When the band of the O-H stretch of hydrogen-bonded OH bonded to Si (one mode per cell) at the reacting site after the step O-H* + Hf(MeCp)2Me(OMe) → O-Hf(MeCp)2Me* + MeOH on SiO2(101) (α-cristobalite, 4.9 single silanols/nm²) (in-plane cell area of 1.6 nm²) is calculated with rev-vdW-DF2 (remark: the product may have lower forms), the avg. bond length (stretching bonds) is 0.982 Å.